Computed values

Calculations on the copper iron aluminum oxide Cu2FeAlO4 [No. 164] with hybrid DFT (HSE06) yield an IR intensity of the strongest mode (HSE06) of 1906 km/mol per formula unit, a HSE06 total integrated infrared absorption intensity per unit volume of 63.20 km/mol per Å³, a relative contribution of the most intense peak to the total infrared intensity at the HSE06 level of 35 % and a highest Γ-point phonon frequency without LO–TO splitting (HSE06) of 780 1/cm.
Calculations on the barium titanium ruthenium oxide Ba3TiRuO6 [No. 167] with hybrid DFT (HSE06) yield an IR intensity of the strongest mode (HSE06) of 2215 km/mol per formula unit, a HSE06 total integrated infrared absorption intensity per unit volume of 54.85 km/mol per Å³, a relative contribution of the most intense peak to the total infrared intensity at the HSE06 level of 25 % and a highest Γ-point phonon frequency without LO–TO splitting (HSE06) of 613 1/cm.